| crystal | space group | theory | result |
|---|---|---|---|
| orthorhombic VCuK2Se4 | No. 70 | r2SCAN+rVV10 | band gap pressure coefficient -4.5 meV/GPa; computed bandgap volume deformation potential α_V 0.10 eV; computed logarithmic volume derivative of the minimum direct bandgap 0.04 eV; bulk modulus of elasticity 22.7 GPa |
| monoclinic CrCaOTe2 | No. 12 | r²SCAN | net magnetic moment μ 0.00 Bohr magnetons per atom |